{"formula": "AlGeTe3", "sg": "P-31m, #162", "xc": "a fit to the RPA's screening (on r2SCAN's bands)", "range-separation parameter μ [Å⁻¹]": 1.17}